{"compound": "clean Ta(110)", "system": "O atom (in OH; bonded to H, and to 3 Ta of the surface) of reacted H2O (split into OH (on Ta) and H (on Ta)), coverage 0.81 per nm²", "method": "PBEsol ΔSCF on r2SCAN+rVV10 geometries", "remark": "not checked against measurements; other products may be lower", "shift in O 1s core ionisation energy (binding energy plus adsorbate-free surface work function) relative to oxygen attached to 2 H in H₂O gas [eV]": -2.18}
{"compound": "reduced-density amorphous InGaZnO₄ (ρ = 5.24 g cm⁻³)", "system": "O atom (neighbours Ga at 1.87 Å (which has 4 O), In at 2.03 Å (5 O), In at 2.19 Å (5 O); 2.39 Å from the defect) at an O vacancy (charge +2; the missing O was bonded to 1 In and 2 Zn; nearest metals Zn at 2.2 Å, In at 2.4 Å, Zn at 3.0 Å, Ga at 3.1 Å and Ga at 3.2 Å)", "method": "LAK ΔSCF on r2SCAN geometries", "remark": "not checked against measurements; a learned potential made the glass; without the cell's charged background, about 0.2 eV higher per unit of positive charge", "O 1s XPS binding energy shift vs. the mean over O atoms in the defect-free film [eV]": 0.79}
{"compound": "Si", "system": "pair made of substitutional B and an interstitial O atom, charge -1, atom: O with 2 Si at 1.61 to 1.62 Å, part of the defect", "method": "PBEsol ΔSCF on r2SCAN geometries", "remark": "such values missed their lab check; one k-point can split like atoms by about 0.3 eV", "O 1s core-level binding energy shift relative to interstitial O in charge state 0 [eV]": -0.36}
{"compound": "amorphous Al₂O₃ with an amorphous HfO₂ overlayer", "system": "O atom (bonded to 2 Hf at 1.91 to 1.98 Å with an angle of 155°; 3.1 Å into the amorphous HfO2 from the interface) in a stack", "method": "r2SCAN ΔSCF on HSE06 geometries", "remark": "atoms' shifts narrowly missed their lab check; one small model of the interface", "O 1s chemical shift from the average binding energy in the bulk-like region of the amorphous HfO₂ [eV]": -0.55}
{"compound": "clean Cu(100)", "system": "O atom (bonded to H and C, and to Cu of the surface) of intact adsorbed EtOH, coverage 0.99 per nm²", "method": "PBEsol ΔSCF on r2SCAN+rVV10 geometries", "remark": "not checked against measurements", "core-level O 1s binding-energy shift (relative to O bonded to H and C in gaseous EtOH, after adding the adsorbate-free surface's work function) [eV]": -1.20}
{"compound": "alpha-quartz SiO2", "space_group": "P3221", "system": "Ge on Si's site next to Mg on Si's site, charge -2, atom: O with 1 Ge at 1.68 Å and 1 Mg at 1.92 Å, 1.7 Å from the defect", "method": "r2SCAN ΔSCF", "remark": "such values missed their lab check", "O 1s binding energy shift with respect to the pristine bulk [eV]": -4.12, "initial-state contribution to the O 1s core-level shift relative to the perfect crystal [eV]": -3.36, "final-state contribution to the O 1s core-level shift relative to the perfect crystal [eV]": -0.76}
{"compound": "hydroxylated (-111) face of monoclinic-phase HfO₂ bearing 2.3 terminal and 2.3 bridging OH groups per square nanometer", "system": "O atom (in ClHHfO; bonded to H and Hf, and to Hf of the surface) of the adsorbed product of the step (O)2HfCl2* + H2O → (O)2HfCl(OH)* + HCl (earlier: HfCl4 binds at O-H and loses Cl as HCl, then the grafted group loses Cl as HCl to another O-H), coverage 0.76 per nm²", "method": "PBEsol ΔSCF on r2SCAN+rVV10 geometries", "remark": "not checked against measurements; the product may have lower forms", "ΔE_B(O 1s) relative to O bound to 2 H in H₂O(g) [eV]": -2.51}
{"compound": "1L WSe₂ covered by amorphous HfO₂", "system": "O atom (bonded to 2 Hf at 1.93 to 1.99 Å with an angle of 109°; 0.0 Å from the defect's centre; 1.5 Å into the amorphous HfO2 from the interface) at an O dangling bond (backed by two Hf) (charge -1; 1.5 Å into the amorphous HfO2 from the interface) in a stack", "method": "r2SCAN ΔSCF on HSE06+D3(BJ) geometries", "remark": "atoms' shifts narrowly missed their lab check; one small model of the interface", "E_B − ⟨E_B⟩ for O 1s (average taken inside the amorphous HfO₂ without the defect) [eV]": -1.19}
{"compound": "ordered Hf₀.₅Zr₀.₅O₂", "space_group": "Pc", "system": "pair made of N substituting for O and an O-site vacancy, polar orthorhombic phase, Hf and Zr in alternate (001) planes, charge +1, on the O site with 2 Hf at 2.04 to 2.13 Å and 1 Zr at 2.17 Å and the O site with 2 Hf at 2.13 to 2.25 Å and 2 Zr at 2.13 to 2.26 Å, atom: O with 2 Hf at 2.04 to 2.15 Å and 2 Zr at 2.20 to 2.33 Å, 4.3 Å from the defect", "method": "PBEsol ΔSCF on r2SCAN geometries", "remark": "such values missed their lab check", "O 1s XPS chemical shift vs. the equivalent site in the defect-free crystal [eV]": 0.54, "O 1s core-level shift with respect to the site-averaged pristine bulk value [eV]": 0.76}
{"compound": "TiN(001)/HfO₂(010)/TiN(001) heterostructure with HfO₂ in the monoclinic phase", "system": "O atom (bonded to 1 Ti at 2.02 Å and 2 Hf at 2.02 to 2.09 Å; 2.7 Å from the defect's centre; 2.0 Å into the monoclinic HfO2(010) from the electrode's outer plane) at C on O's site (2.2 Å into the monoclinic HfO2(010) from the electrode's outer plane) in a stack", "method": "LAK ΔSCF on r2SCAN geometries", "remark": "atoms' shifts narrowly missed their lab check; one small model of the interface; the stack has a lower, rebuilt form; includes a wider rearrangement of the stack; the shift's zero is unsure by a few tenths of an eV", "BE(O 1s) − mean BE(O 1s in defect-free monoclinic HfO₂(010), 3–5.5 Å from the metal) [eV]": -0.98}
{"compound": "monoclinic Ga₂O₃", "system": "pair made of a Ga-site vacancy and an O-site vacancy, charge -1, on the Ga site with 4 O at 1.84 to 1.87 Å, the Ga site with 4 O at 1.84 to 1.87 Å, the O site with 3 Ga at 1.84 to 1.94 Å and the Ga site with 4 O at 1.84 to 1.87 Å, atom: O with 3 Ga at 1.89 to 1.94 Å, 2.0 Å from the defect", "method": "r2SCAN ΔSCF", "remark": "such values missed their lab check", "O 1s XPS chemical shift vs. the equivalent site in the defect-free crystal [eV]": -1.65, "O 1s core-level shift with respect to the site-averaged pristine bulk value [eV]": -1.54, "initial-state component of the oxygen 1s XPS chemical shift, referenced to the same crystallographic site in the defect-free host [eV]": -1.72, "final-state term of the O 1s CLS (referenced to the equivalent site in the defect-free bulk) [eV]": 0.07}
{"compound": "HfO₂-covered Si(001)", "system": "O atom (bonded to 1 Si at 1.66 Å and 2 Hf at 2.17 to 2.48 Å; 1.0 Å into the amorphous HfO2 from the interface) in a stack", "method": "PBEsol ΔSCF on HSE06 geometries", "remark": "atoms' shifts narrowly missed their lab check; one small model of the interface", "O 1s chemical shift from the average binding energy in the bulk-like region of the amorphous HfO₂ [eV]": 0.67, "O 1s binding-energy shift in the initial-state approximation, referenced to the mean line inside the amorphous HfO₂ layer [eV]": 0.77, "screening contribution to the O 1s binding energy shift relative to the average in the amorphous HfO₂ interior [eV]": -0.10}